Computed values

crystal & symmetry & case & functional & remark & result \\
\hline
Cs2K2HfS4 & C222 & - & DFT-PBEsol & doubtful & reciprocal of the direction-averaged inverse hole effective mass 5.863 m0 \\
W$_{2}$ZrS$_{5}$Te & Cm, no. 8 & - & r²SCAN+rVV10 & doubtful & reciprocal of the direction-averaged inverse hole effective mass 2.040 m0 \\
ordered Sr$_{0.8}$Ba$_{0.2}$O & I4/m, no. 87 & - & MVS & doubtful & reciprocal of the direction-averaged inverse hole effective mass 0.918 m0 \\
BeMg$_{4}$Se$_{5}$ & I$\bar{4}$, no. 82 & - & DFT (r2SCAN) & - & reciprocal of the direction-averaged inverse hole effective mass 0.526 m0 \\
InGa$_{2}$S$_{3}$ & C2/m, no. 12 & - & rev-vdW-DF2 & - & reciprocal of the direction-averaged inverse hole effective mass 1.252 m0 \\
C$_{5}$Cl$_{3}$MnO$_{5}$Sn & P2$_{1}$/c, no. 14 & +1% isotropic strain within the (001) plane & DFT (r2SCAN) & doubtful & reciprocal of the direction-averaged inverse hole effective mass 9.196 m0 \\
CaO$_{6}$Br$_{2}$ & C2/c, no. 15 & - & TPSS & - & reciprocal of the direction-averaged inverse hole effective mass 2.003 m0 \\
TiSnSe$_{4}$ & Imm2, no. 44 & - & r²SCAN+rVV10 & - & reciprocal of the direction-averaged inverse hole effective mass 0.470 m0 \\
KRhS2 & R3m & - & DFT-PBEsol & - & reciprocal of the direction-averaged inverse hole effective mass 1.352 m0; isotropic shear modulus μ (Hill approximation) 36.44 GPa; E$_{VRH}$ 93.44 GPa; C$_{11}$ 143.2 GPa; C$_{12}$ 55.54 GPa \\
CsAuS$_{2}$O$_{8}$ & P$\bar{1}$, no. 2 & - & DFT-PBEsol & doubtful & reciprocal of the direction-averaged inverse hole effective mass 2.890 m0 \\
In$_{2}$S$_{2}$Se & R$\bar{3}$m, no. 166 & - & rMS-RPBEl & - & reciprocal of the direction-averaged inverse hole effective mass 0.660 m0 \\
ordered Cd$_{0.8}$Hg$_{0.2}$S$_{0.8}$Te$_{0.2}$ & Imm2, no. 44 & - & DFT-PBEsol & doubtful: the gap is so narrow that the bands may be inverted & reciprocal of the direction-averaged inverse hole effective mass 0.121 m0 \\
AgAlTiSe$_{4}$ & I$\bar{4}$, no. 82 & - & SCAN+rVV10 & - & reciprocal of the direction-averaged inverse hole effective mass 1.135 m0 \\
Ag$_{2}$SbInSe$_{4}$ & Ama2, no. 40 & - & EV93 & - & reciprocal of the direction-averaged inverse hole effective mass 0.759 m0 \\
Ti$_{2}$N$_{2}$O & Cmc2$_{1}$, no. 36 & - & PBEsol+U & - & reciprocal of the direction-averaged inverse hole effective mass 2.148 m0 \\
YSeCl & Pmmn, no. 59 & - & MGGAC & doubtful & reciprocal of the direction-averaged inverse hole effective mass 0.781 m0 \\